First-principles data

At the r2SCAN on HSE06 geometries level, a pair made of a Ti atom occupying a Si lattice site and a N interstitial in 4H-carborundum (4H polytype, charge 0, spin 1/2, on the quasi-cubic site of Si, about Cs symmetry) shows a net spin on all the C atoms of 0.35 electrons, a net spin on all the N atoms of 0.47 electrons, a net spin on all the Si atoms of 0.18 electrons and a net spin on all the Ti atoms of -0.01 electrons.